First-principles data

According to DFT-HSE06, a (100)-oriented monoclinic Pt5Cu surface (No. 12) (17.4 Å thick layer) has a computed band-gap energy of 0.0 eV.
At the RS-DDH level, triclinic ordered Cs0.5Rb0.5InO (No. 1) shows a computed band-gap energy of 1.6 eV.
According to DFT-HSE06, a (101)-oriented tetragonal Ti5WRu4 surface (No. 123) (9.0 Å thick layer) has a computed band-gap energy of 0.0 eV.
At the r²SCAN+D3(BJ)-ATM+SOC level, a (001)-oriented monoclinic Nb2VC2 surface (No. 12) (11.0 Å thick layer) shows a computed band-gap energy of 0.0 eV.
At the DFT-PBEsol level, the (010) surface of LuHOSe (P21/m) (5.8 Å film) shows a computed band-gap energy of 2.3 eV.
According to DFT-PBEsol, tetragonal Fe3Co4 (No. 139) has a computed band-gap energy of 0.0 eV.
According to GW (G0W0@PBE), trigonal SrGaSiH (No. 156) has a computed band-gap energy of 0.9 eV.
At the DFT-PBEsol level, a (100)-oriented alpha-ThCl4 surface (6.4 Å thick layer) (remark: doubtful: the cells may differ in a second way, such as a distortion that only some of them made, so their differences needn't come from the stated change) shows a computed band-gap energy of 4.2 eV.